compound & space group & case & method & remark & dissociative chemisorption energy of H2 with fragments on neighbouring sites at the r²SCAN level [eV] \\
\hline
YPtSb & F-43m & (100) surface & r²SCAN & on (100), next to Pt & -0.85 \\
Ni7Cu5 & P6_3 & (0001) surface plane & r²SCAN & on the NiCu2 side of (0001), next to Cu and Ni & -0.97 \\
ordered CoSb1.5As1.5 & R-3 & (10-11) surface plane & r²SCAN & on (10−11), next to Co and Sb & -0.14 \\
layered perovskite Sr2MoO4 & I4/mmm & (001) surface & r²SCAN & on (001), next to O and Sr & -0.16 \\
NiCu6Ge & P4/mmm & (112) surface plane & r²SCAN & on (112), next to Cu and Ni & -1.13 \\
zinc-blende AlP & - & (110) surface plane & r²SCAN & on (110), next to Al and P & -0.45 \\
HfNi15Cu14H16 & P4 & (001) surface plane & r²SCAN & on the HfNi4H5 side of (001), next to Hf and Ni & -0.25 \\
fcc RuH & - & (100) surface plane & r²SCAN & on (100), next to Ru & -1.85 \\
Ta2SbSe2 & P2_1/m & (10-1) surface plane & r²SCAN & on (10−1), next to Ta & 0.20 \\
K6Bi2O & C2/m & (100) surface & r²SCAN & on (100), next to K and O & -0.79 \\
ThCuAsO & P4/nmm & (102) surface & r²SCAN & on (102), nearest to O and Th & 0.26 \\
W6TeBr3Cl7 & R32 & (01-12) surface plane & r²SCAN & on the first side of (01−12), next to Te and W & 0.82 \\
Th2GeSe & I4_1/amd & (100) surface plane & r²SCAN & on (100), next to Th & 0.07 \\
In2Ta3S6 & R32 & (0001) surface plane & r²SCAN & on (0001), next to In & 0.92 \\
La2MnHfO6 & P2_1/c & (010) surface plane & r²SCAN & on (010), next to La, Mn and O & -0.32 \\
Ti4PdZnGa10 & Pmmm & (001) surface plane & r²SCAN & on the PdZn side of (001), next to Pd and Zn & 0.13 \\
Pd4PtCu4Zn & R3m & (11-20) surface plane & r²SCAN & on (11−20), next to Cu and Pd & -0.86 \\
wurtzite HgS & - & (10-10) surface plane & r²SCAN & on (10−10), next to Hg and S & 0.11 \\
IrSb2 & P21/c & (100) surface & r²SCAN & on (100), next to Ir & -0.51 \\
CoSbSe & P2_13 & (100) surface plane & r²SCAN & on (100), next to Co & 0.11 \\
half-Heusler TiCoSb & F-43m & (110) surface plane & r²SCAN & on (110), next to Co, Sb and Ti & -1.02 \\
MgRhCuSn & F-43m & (110) surface plane & r²SCAN & on (110), next to Cu and Rh & -0.58 \\
RbWO3 & Pm-3m & (211) surface & r²SCAN & on (211), next to O, Rb and W & -0.01 \\
Ba2MnO3 & Pnma & (210) surface plane & r²SCAN & on (210), next to Ba and Mn & -0.11 \\
GaNb3O6 & P6_3/mcm & (0001) surface plane & r²SCAN & on (0001), next to Ga & 0.08 \\
Mg6Ni3CdZn2Sb3Te6 & P3m1 & (0001) surface & r²SCAN & on the first side of (0001), next to Cd and Ni & -0.27 \\
NiCuZnSn & F-43m & (110) surface plane & r²SCAN & on (110), next to Ni and Zn & -0.12 \\
RbKCaSnO4 & I-4 & (100) surface & r²SCAN & on (100), next to Ca, K and O & -0.80 \\
ScGa2O2 & R-3m & (0001) surface & r²SCAN & on (0001), next to Ga & 0.81 \\
MnTi2O4 & Pnnm & (021) surface & r²SCAN & on (021), next to Mn & -0.42 \\
Sc4Ir3Hg2 & I4/mmm & (110) surface plane & r²SCAN & on (110), nearest to Ir & -2.19 \\
AcSi & Cmcm & (010) surface & r²SCAN & on (010), next to Ac & -0.84 \\